Simulation summary

According to r2SCAN+rVV10, C4H3RuO4P [Cc] (remark: doubtful) has a hole effective mass (harmonic mean over directions) of 6.527 m_0.
At the r²SCAN level, Cu2CaGeTe4 [I-42m] (remark: doubtful) shows a hole effective mass (harmonic mean over directions) of 0.480 m_0.
According to vdW-DF-cx, La4RhAg3 [Pmm2] has a DOS within ~0.2 eV of EF of 0.925 states/eV per atom.
According to PET-OMAD-S (machine-learned potential), Hf2Ti2In [Pmmm] (+2% equibiaxial strain in (001)) has a strain energy of 7.063 meV per atom and an average in-plane stress (tensile positive) of 2.892 GPa.